LAK predicts that a stack of monoclinic HfO2(001) between TaC(001) electrodes (interface no. 2) (remark: one small model of the interface; the same calculation in HSE06 failed its lab check) has an electron injection barrier from the gate Fermi level into the oxide conduction band of 0.74 eV. LAK gives a stack of amorphous HfO2 between Ti3AlC(001) electrodes (interface 1) (remark: one small model of the interface; the same calculation in HSE06 failed its lab check) an electron injection barrier from the gate Fermi level into the oxide conduction band of 0.94 eV.